Simulation summary

According to r2SCAN, cubic LaAgSn (space group F-43m, cubic) has a polycrystalline Poisson's ratio ν (Hill average) of 0.308, a polycrystalline P-wave velocity of 3.831 km/s, an isotropic aggregate V<sub>S</sub> of 2.018 km/s and an elastic Debye temperature θ<sub>D</sub> of 220.4 K. According to LDA, cubic MgZrRu<sub>4</sub> (space group F-43m, cubic) has a polycrystalline Poisson's ratio ν (Hill average) of 0.401, a polycrystalline P-wave velocity of 5.610 km/s, an isotropic aggregate V<sub>S</sub> of 2.282 km/s and an elastic Debye temperature θ<sub>D</sub> of 309.1 K. According to BEEF-vdW, cubic Ca<sub>3</sub>SiO<sub>5</sub> (tricalcium silicate) (space group P-43m, cubic) has a polycrystalline Poisson's ratio ν (Hill average) of 0.322, a polycrystalline P-wave velocity of 7.041 km/s, an isotropic aggregate V<sub>S</sub> of 3.611 km/s and an elastic Debye temperature θ<sub>D</sub> of 497.9 K. According to PBEsol, RhPtZnIn (space group Pmmm) has a polycrystalline Poisson's ratio ν (Hill average) of 0.331, a polycrystalline P-wave velocity of 4.619 km/s, an isotropic aggregate V<sub>S</sub> of 2.323 km/s and an elastic Debye temperature θ<sub>D</sub> of 313.1 K.